Simulation summary

Cu2O(100) with bridging OH at an areal density of 5.6/nm², standing in for copper's native oxide, reaction [C4H9O3P]H* + HfCl4 → [C4H9O3P]HfCl3* + HCl at a full inhibitor layer of butylphosphonic acid (bound by BuPO3H2 + OH* → PC4H10O3* + H2O; 5.6 per nm²), less one molecule per cell,, 10 Pa gas pressure, 1.43 nm² cell; transition-state theory on HSE06-D3(BJ)//r²SCAN+rVV10 (remark: not checked against measurements; from a constrained structure, not a true saddle; the reference layer relaxed to a lower form; with estimated vibrations); log10 of the first-order rate constant for reaction of the adsorbed species, in s⁻¹, at 250 °C -2.4